Computed values

* Rh4Co [R-3m], (11-20) surface, 6.6 Å film: DFT-PBEsol computed band gap Eg 0.00 eV
* Ti₂CoIrGe₂ [Pmc2₁, no. 26]: MS0 computed band gap Eg 0.00 eV
* Ni₂AuSn(101) [I4/mmm, no. 139], 13.2 Å film: vdW-DF3-opt1 computed band gap Eg 0.00 eV
* La2PtPd, (11-20) film, about 8 Å thick ({110} on the underlying cubic axes), with Y for the outermost La: HSEsol computed band gap Eg 0.00 eV
* SrCrF6 [R-3m], (11-20) surface, 7.1 Å film: MS0 computed band gap Eg 1.35 eV
* hexagonal cesium vanadium trichloride(11-20) [P6₃/mmc, no. 194], 14.4 Å film: hybrid DFT (HSE06) (remark: not the ground state) computed band gap Eg 2.82 eV
* Mn₂CoNi [I-4m2, no. 119]: DFT (r2SCAN) (remark: doubtful: it relaxed to a cell whose proportions differ from the given one's by over 8%) computed band gap Eg 0.00 eV
* Sc₄Co₂Cu(10-11) [R-3m, no. 166], 11.2 Å film: hybrid DFT (HSE06) computed band gap Eg 0.00 eV